compound	space group	system	method	remark	result
orthorhombic La2Ni3IrGe4	Cmm2	As-for-Ge substitution (next to 2 Ir and 2 Ni), substitution level 1/12	r²SCAN	-	substitution energy -0.29 eV
rhombohedral HfTi3C2N2	R3m	-	GGA-PBEsol	-	compression modulus 273 GPa
cubic HfNi4Au	F-43m	Li-for-Ni substitution, substitution level 1/16	HSE	-	density of states within about 0.4 eV of the Fermi energy 0.403 states/eV per atom
tetragonal CaZn2AlSi	I-4m2	-	HSE	-	density of states within about 0.2 eV of the Fermi energy 0.148 states/eV per atom
Ba2LaYSe4	P2/m	neutral Y-on-Ba antisite (site 1 of 2), 32-atom cell	r²SCAN	-	density of states within about 0.4 eV of the Fermi energy 0.440 states/eV per atom
trigonal RhPCl2	P3m1	sheet, 3 ML	optB86b-vdW	doubtful	ionisation energy 7.06 eV
hexagonal TiPd2In(10-10)	P63/mmc	3.8 Å thick	r²SCAN+SOC	doubtful: it includes the strain energy of another functional's geometry	specific surface energy 1.77 J/m2
Sc2ZrGa2	P4/mbm	-	MS1	-	density of states within about 0.4 eV of the Fermi energy 1.069 states/eV per atom